| compound | symmetry | system | functional | remark | segregation energy to the dislocation for charge state +1, sign chosen so that positive means attraction [eV] |
|---|---|---|---|---|---|
| Si | #227 | interstitial copper atom at a pure-edge Lomer dislocation, Burgers vector 1/2⟨110⟩, line along ⟨110⟩, glide plane (001), core structure: 5/7 ring, one defect per 15.4 Å of line | dielectric-dependent r2SCAN hybrid on r2SCAN geometries | the same calculation in r2SCAN missed its lab check; the crystal between the cell's cores is strongly sheared | 0.28 |